Calculations on C2Hf4SbTe (P-6m2) with rev-vdW-DF2 yield a density of states within about 0.2 eV of the Fermi energy of 0.337 states/eV per atom.
With DFT (PBEsol), we obtain for BaGa (R-3m) (+3% strain applied along the [11-20] axis) a strain energy per atom of 4.885 meV atom⁻¹ and a uniaxial stress (tension positive) of 1.466 GPa.
Calculations on Ru2Cu (P-6m2) with r2SCAN meta-GGA yield a ρ of 11.18 g/cm^3, a mean nearest-neighbour distance of 2.614 angstrom, a cell parameter a of 2.671 angstrom, a c-axis lattice parameter of 12.78 angstrom and a mean bond length between the Cu site and its 12 nearest neighbours of 2.659 angstrom.
With PET-OMat-S (machine-learned potential), we obtain for AlIn5P4Sb2 (P3m1) a lowest zone-center optical phonon frequency (negative if imaginary) of 24.24 1/cm.
Calculations on Ba2Co3MnSb4 (C222) with SCAN+rVV10 (remark: doubtful: it includes the strain energy of another functional's geometry) yield a ΔH_mix relative to BaCo2Sb2 (I4/mmm) and BaMn2Sb2 (I4/mmm) of 13.62 meV atom⁻¹.
With DFT-LDA, we obtain for CuPdTa (P-6m2) an average volume per atom of 14.0 Å3/atom.
With rSCAN, we obtain for BaO6SnZr2 (Imm2) (remark: doubtful: it includes the strain energy of another functional's geometry) an E_form of -3.17 eV atom⁻¹.
With DFT (PBEsol), we obtain for Mg6S5Te (P31m) a conduction-band effective mass of 0.24 m_e.